Calculated properties

[DFT-PBE] tetragonal Ag2Cu2O3 (I41/amd): magnetic moment = 0.0 μB/atom
[DFT-r2SCAN] monoclinic Li3Ni4MnO8 (C2/m) (remark: the magnetic order is undecided): magnetic moment = 0.0 μB/atom
[r2SCAN+rVV10] monoclinic CsCu3TiS4 (P21/m): magnetic moment = 0.0 μB/atom
[r2SCAN+U] cubic K4NiPd3F12 (Im-3m): magnetic moment = 0.0 μB/atom